First-principles data

PH3 adsorbate on a clean GaN(10-10) substrate, 1.01 intact molecules per nm² by r2SCAN+rVV10 => E_def(surface) 0.19 eV, adsorbate deformation energy 0.12 eV, ΔE_int of the deformed adsorbate and slab -1.35 eV, E_ads,nl (nonlocal dispersion part of the adsorption energy) -0.19 eV, adsorption-induced change in zero-point energy 0.09 eV, maximum adsorbate vibrational wavenumber (harmonic approximation) 2497 cm⁻¹
(1,5-cyclooctadiene)(ethylcyclopentadienyl)iridium adsorbed on hydroxylated α-Al2O3(0001), with 15.3 bridging OH per nm², 0.73 intact molecules per nm² by r2SCAN+rVV10 => E_def(surface) 0.03 eV, adsorbate deformation energy 0.06 eV, ΔE_int of the deformed adsorbate and slab -1.05 eV, E_ads,nl (nonlocal dispersion part of the adsorption energy) -0.65 eV
Mo(NMe2)4 adsorbed on bare TiN(100), 0.86 intact molecules per nm² by r2SCAN+rVV10 => E_def(surface) 1.06 eV, adsorbate deformation energy 5.04 eV, ΔE_int of the deformed adsorbate and slab -9.33 eV, E_ads,nl (nonlocal dispersion part of the adsorption energy) -1.30 eV
MoCl5 adsorbed on the clean, buckled-dimer Si(100)-p(2×2) surface, 0.85 intact molecules per nm² by r2SCAN+rVV10 (remark: at best metastable, as a reacted form is lower in r2SCAN+rVV10) => E_def(surface) 1.12 eV, adsorbate deformation energy 2.19 eV, ΔE_int of the deformed adsorbate and slab -7.87 eV, E_ads,nl (nonlocal dispersion part of the adsorption energy) -0.53 eV, adsorption-induced change in zero-point energy 0.02 eV, maximum adsorbate vibrational wavenumber (harmonic approximation) 395 cm⁻¹
RuCp2 adsorbed on bare monoclinic HfO2(-111), coverage 0.76 per nm², intact by r2SCAN+rVV10 => E_def(surface) 0.13 eV, adsorbate deformation energy 0.02 eV, ΔE_int of the deformed adsorbate and slab -1.09 eV, E_ads,nl (nonlocal dispersion part of the adsorption energy) -0.53 eV
Zr(NEtMe)4 adsorbed on Mo(110), with half a layer of O in threefold hollows (2×1), 0.55 intact molecules per nm² by r2SCAN+rVV10 (remark: at best metastable, as a reacted form is lower in r2SCAN+rVV10) => E_def(surface) 0.77 eV, adsorbate deformation energy 2.54 eV, ΔE_int of the deformed adsorbate and slab -5.79 eV, E_ads,nl (nonlocal dispersion part of the adsorption energy) -1.52 eV
trifluoroacetylacetone (enol) adsorbed on hydroxylated monoclinic ZrO2(-111), with 4.5 bridging OH per nm², 0.75 intact molecules per nm² by r2SCAN+rVV10 (remark: at best metastable, as a reacted form is lower in r2SCAN+rVV10; a bond of the surface opens) => E_def(surface) 2.91 eV, adsorbate deformation energy 2.41 eV, ΔE_int of the deformed adsorbate and slab -7.02 eV, E_ads,nl (nonlocal dispersion part of the adsorption energy) -0.56 eV
C2H2 adsorbed on the hydroxylated anatase TiO2 (001) surface (4.7 terminal OH nm⁻²), 0.78 intact molecules per nm² by r2SCAN+rVV10 (remark: the real surface's reconstruction is left out) => E_def(surface) 0.04 eV, adsorbate deformation energy 0.00 eV, ΔE_int of the deformed adsorbate and slab -0.40 eV, E_ads,nl (nonlocal dispersion part of the adsorption energy) -0.10 eV, adsorption-induced change in zero-point energy 0.03 eV, maximum adsorbate vibrational wavenumber (harmonic approximation) 3481 cm⁻¹
H2O2 on the (0001) face of hydroxylated hexagonal La2O3 with 10.0 OH/nm², 0.83 intact molecules per nm² by r2SCAN+rVV10 (remark: one of several forms of this termination; the surface is metastable, as it has a lower form) => E_def(surface) 0.29 eV, adsorbate deformation energy 0.20 eV, ΔE_int of the deformed adsorbate and slab -1.78 eV, E_ads,nl (nonlocal dispersion part of the adsorption energy) -0.21 eV, adsorption-induced change in zero-point energy 0.05 eV, maximum adsorbate vibrational wavenumber (harmonic approximation) 3217 cm⁻¹
NF3 adsorbed on β-Si3N4(0001) with 6.0 OH and 6.0 NH per nm², coverage 0.67 per nm², intact by r2SCAN+rVV10 (remark: the surface is metastable, as it has a lower form) => E_def(surface) 0.00 eV, adsorbate deformation energy 0.00 eV, ΔE_int of the deformed adsorbate and slab -0.30 eV, E_ads,nl (nonlocal dispersion part of the adsorption energy) -0.18 eV, adsorption-induced change in zero-point energy 0.02 eV, maximum adsorbate vibrational wavenumber (harmonic approximation) 1049 cm⁻¹
SiMe3(NHSiMe3) adsorbed on bare Ru(0001), 0.99 intact molecules per nm² by r2SCAN+rVV10 (remark: at best metastable, as a reacted form is lower in r2SCAN+rVV10) => E_def(surface) 0.05 eV, adsorbate deformation energy 0.18 eV, ΔE_int of the deformed adsorbate and slab -1.26 eV, E_ads,nl (nonlocal dispersion part of the adsorption energy) -0.79 eV
atomic H adsorbed on fluorinated bixbyite Y2O3(111), with 3.1 bridging F per nm², at an adsorbate coverage of 0.52 per square nanometre by r2SCAN+rVV10 => E_def(surface) 1.49 eV, ΔE_int of the deformed adsorbate and slab -2.76 eV, E_ads,nl (nonlocal dispersion part of the adsorption energy) -0.06 eV, adsorption-induced change in zero-point energy 0.30 eV, maximum adsorbate vibrational wavenumber (harmonic approximation) 3667 cm⁻¹
CH4 adsorbed on bare rutile SnO2(110), coverage 0.78 per nm², intact by r2SCAN+rVV10 => E_def(surface) 0.03 eV, adsorbate deformation energy 0.05 eV, ΔE_int of the deformed adsorbate and slab -0.49 eV, E_ads,nl (nonlocal dispersion part of the adsorption energy) -0.16 eV, adsorption-induced change in zero-point energy 0.04 eV, maximum adsorbate vibrational wavenumber (harmonic approximation) 3156 cm⁻¹
propane adsorbed on bare Cu(111), 1.14 intact molecules per nm² by r2SCAN+rVV10 => E_def(surface) 0.00 eV, adsorbate deformation energy 0.01 eV, ΔE_int of the deformed adsorbate and slab -0.41 eV, E_ads,nl (nonlocal dispersion part of the adsorption energy) -0.27 eV
BuOH adsorbed on bare β-Mo2N(001), 0.69 intact molecules per nm² by r2SCAN+rVV10 (remark: the surface is metastable, as it has a lower form) => E_def(surface) 0.08 eV, adsorbate deformation energy 0.06 eV, ΔE_int of the deformed adsorbate and slab -1.54 eV, E_ads,nl (nonlocal dispersion part of the adsorption energy) -0.50 eV
GaEt3 adsorbed on dried amorphous SiO2, with strained, exposed Si and 1.4 free OH per nm², 0.69 intact molecules per nm² by r2SCAN+rVV10 (remark: one small patch, and a learned potential made the glass; the surface is metastable, as it has a lower form; at best metastable, as a reacted form is lower in r2SCAN+rVV10) => E_def(surface) 0.04 eV, adsorbate deformation energy 0.17 eV, ΔE_int of the deformed adsorbate and slab -1.12 eV, E_ads,nl (nonlocal dispersion part of the adsorption energy) -0.50 eV